We ran r2SCAN meta-GGA on KAuCl4 (P2_1/c, No. 14) (+2.4% strain applied along the [010] axis) (remark: doubtful) and found that its hole effective mass (harmonic mean over directions) is 3.055 mₑ. We ran r2SCAN meta-GGA on Ti4InO3 (P6_3/mmc, No. 194) and found that its ρ_calc is 6.123 g/cm^3, its nearest-neighbor distance averaged over all atoms is 2.236 Å, its unit cell dimension a is 3.011 Å, its unit-cell parameter c is 24.46 Å and its average of the 6 shortest interatomic distances from the O site is 2.140 Å. When Ga2CO (R-3m, No. 166) (with the lattice vectors of Al2CO) is calculated with MGGAC, the calculated Eg^dir is 0.232 eV. When Ca2Al2SiGeO8F2 (C2) is calculated with r2SCAN meta-GGA, the elastic-constant Debye temperature TD is 655.8 K. We ran r2SCAN meta-GGA on Sr2MgPd4Sb3 (P-4m2, No. 115) ((100) plane strained biaxially by +3.6%) and found that its average volume per atom is 24 Å3/atom. We ran DFT (PBEsol) on Ti5Ru6Al (Immm) and found that its compression modulus is 232 GPa. We ran PBEsol+U+D3(BJ) on KNa2AsO4 (I-42m) and found that its calculated Eg^dir is 3.791 eV. When Y2Ga2Se (R-3m, No. 166) ((0001) plane strained biaxially by -1.5%) is calculated with MGGAC, the DOS near EF (about ±0.2 eV) is 0.189 states/eV per atom. When Mn2Hf2CSi2 (I4/mmm, No. 139) is calculated with HSE06 hybrid DFT (remark: doubtful), the G_VRH is 89.86 GPa, the Young's modulus (Voigt–Reuss–Hill average) is 213.6 GPa, the elastic stiffness c11 is 256.4 GPa, the elastic stiffness c12 is 47.46 GPa, the elastic stiffness c13 is 28.50 GPa and the elastic stiffness c33 is 309.0 GPa. When HfV3Ga2C2 (P3m1, No. 156) is calculated with BLYP (remark: doubtful: it includes the strain energy of another functional's geometry), the ΔHf is -0.5 eV per atom. We ran DFT (PBEsol) on Ge2TeS3 (C2, No. 5) (+1% strain applied along the [010] axis) and found that its electron effective mass m* is 0.56 mₑ. When Ta8Ni3Pt (I4_122, No. 98) is calculated with EAM (force field), the average volume per atom is 16 Å3/atom.